Relaxed structures from a DFT study of the reaction Mo(CH2CHCH2)Cp(CO)2* → Mo(CH2CCH2)Cp(CO)2* + H* on Mo(321) precovered with 1.8 CH2CHCH2 per nm²

They can include metastable forms and reference structures, such as a clean host or a free molecule. Learned potentials proposed many of the starting structures, and made any amorphous part.

A slab (C9H15Mo99), relaxed in rev-vdW-DF2 with the first 45 atoms held:
123
Lattice="13.6343 0 0 -5.9991 12.2436 0 0 0 25" pbc="T T F"
Mo 0 0 6
Mo 2.363 1.36 6
Mo 4.727 2.721 6
Mo 7.09 4.081 6
Mo 9.453 5.442 6
Mo -1.818 6.802 6
Mo 0.545 8.162 6
Mo 2.909 9.523 6
Mo 5.272 10.883 6
Mo 9.271 0.291 6.841
Mo 11.635 1.652 6.841
Mo 0.364 3.012 6.841
Mo 2.727 4.373 6.841
Mo 5.09 5.733 6.841
Mo 7.453 7.093 6.841
Mo -3.818 8.454 6.841
Mo -1.454 9.814 6.841
Mo 0.909 11.175 6.841
Mo 4.908 0.583 7.683
Mo 7.272 1.943 7.683
Mo 9.635 3.304 7.683
Mo -1.636 4.664 7.683
Mo 0.727 6.025 7.683
Mo 3.09 7.385 7.683
Mo 5.454 8.745 7.683
Mo 7.817 10.106 7.683
Mo -3.454 11.466 7.683
Mo 0.545 0.875 8.525
Mo 2.909 2.235 8.525
Mo 5.272 3.595 8.525
Mo 7.635 4.956 8.525
Mo 9.998 6.316 8.525
Mo -1.272 7.677 8.525
Mo 1.091 9.037 8.525
Mo 3.454 10.397 8.525
Mo 5.817 11.758 8.525
Mo 9.817 1.166 9.366
Mo 12.18 2.526 9.366
Mo 0.909 3.887 9.366
Mo 3.272 5.247 9.366
Mo 5.636 6.608 9.366
Mo 7.999 7.968 9.366
Mo -3.272 9.328 9.366
Mo -0.909 10.689 9.366
Mo 1.454 12.049 9.366
Mo 3.091 0.123 10.216
Mo 5.458 1.473 10.226
Mo 7.819 2.841 10.209
Mo 10.176 4.199 10.217
Mo -1.082 5.552 10.22
Mo 1.284 6.914 10.228
Mo 3.638 8.282 10.219
Mo 6.003 9.639 10.213
Mo -5.268 11.005 10.217
Mo 3.468 3.139 11.05
Mo 12.385 0.42 11.064
Mo 1.123 1.785 11.073
Mo 5.85 4.51 11.078
Mo 8.189 5.856 11.093
Mo -3.062 7.221 11.072
Mo -0.7 8.561 11.072
Mo 1.66 9.942 11.063
Mo 4.025 11.309 11.065
Mo 7.992 0.699 11.935
Mo 10.349 2.064 11.872
Mo -0.929 3.411 11.86
Mo 1.456 4.772 11.924
Mo 3.849 6.143 11.904
Mo 6.215 7.54 11.897
Mo 8.568 8.878 11.899
Mo -2.717 10.223 11.899
Mo -0.367 11.546 11.852
Mo 6.005 2.352 12.707
Mo 4.19 9.179 12.749
Mo 3.686 0.969 12.767
Mo 8.368 3.68 12.779
Mo 10.744 5.041 12.776
Mo -0.514 6.396 12.787
Mo 1.845 7.755 12.775
Mo 6.562 10.524 12.775
Mo -4.715 11.872 12.766
Mo 12.871 1.312 13.461
Mo 1.597 2.621 13.469
Mo 3.966 3.974 13.473
Mo 8.687 6.685 13.488
Mo -2.582 8.037 13.476
Mo -0.217 9.409 13.481
Mo 2.196 10.768 13.49
Mo 4.508 12.189 13.47
Mo 6.301 5.306 13.656
Mo 4.372 6.962 14.234
Mo 6.761 8.351 14.212
Mo -4.525 9.693 14.228
Mo -2.228 11.058 14.241
Mo 6.141 0.091 14.316
Mo 8.538 1.504 14.286
Mo 10.936 2.934 14.285
Mo -0.353 4.332 14.37
Mo 2 5.629 14.364
C 5.432 4.179 15.415
H 4.543 3.476 15.475
H 2.223 10.386 15.566
C 1.093 10.556 15.574
H 6.307 3.627 15.777
H 0.594 9.612 15.87
C 5.178 5.502 15.972
C 3.774 5.955 16.108
H -1.581 6.181 16.096
H 8.534 0.609 16.236
C 7.402 0.733 16.174
C -1.714 3.999 16.247
C -1.009 5.262 16.247
H 3.088 5.084 16.269
C 0.437 5.325 16.32
C 0.678 11.719 16.345
H 10.818 4.108 16.351
H 0.831 6.35 16.449
H 5.924 5.931 16.648
H 7.072 1.541 16.84
H -1.308 3.184 16.862
H 3.608 6.712 16.89
H 0.93 4.591 16.971
H -0.089 11.618 17.116
